Simulation summary

According to scalar-relativistic CCSD(T), an isolated pair of neutral H and Ge atoms (lowest electronic state found, relative to the separate atoms) (remark: not checked against measurements) has an interatomic potential energy U(r) at r = 0.25 Å of 421.0 eV, an interatomic potential energy U(r) at r = 0.3 Å of 272.5 eV, an interatomic potential energy U(r) at r = 0.35 Å of 185.1 eV, an interatomic potential energy U(r) at r = 0.4 Å of 131.1 eV, an interatomic potential energy U(r) at r = 0.45 Å of 96.19 eV and an interatomic potential energy U(r) at r = 0.5 Å of 72.49 eV.
According to ωB97M-V//ωB97X-D3(BJ), the gas-phase dissociation Ir(C4H6) → Ir + 1,3-C4H6 (ligand: butadiene) (remark: not checked against measurements; includes a large, rough spin-orbit shift) has a ΔE_diss(0 K) of 2.00 eV.
According to RPBE on r²SCAN geometries, an extra Sn atom in amorphous TiN (relaxed from the largest voids, mean over sites) (remark: the same calculation in r2SCAN missed its lab check; a learned potential made the glass; the glass settled further at some sites; single hops understate the barrier to diffusion) has a lowest single-hop migration barrier of 2.02 eV and a solution energy at the transition state of the lowest-barrier hop (bulk Sn reference) of 3.51 eV.
According to rev-vdW-DF2//r²SCAN+rVV10, the reaction O-H* + Ru(cymene)(chd) → O-Ru(chd)(cymene·H)* (Ru(cymene)(chd) = (1,3-cyclohexadiene)(p-cymene)ruthenium) at a full inhibitor layer of bis(dimethylamino)dimethylsilane (bound by SiMe2(NMe2)2 + H* → SiC4H12N* + C2H7N; 0.7 per nm²) on model SiOCH: methylated a-SiO₂, 2.8 Si-CH₃ nm⁻², 1.4 OH nm⁻² (1.45 nm² cell) (remark: not checked against measurements; one patch of a glass that a learned potential made; the slab may have a lower form) has a final-state energy with products adsorbed, relative to reactants at infinite separation of 0.36 eV.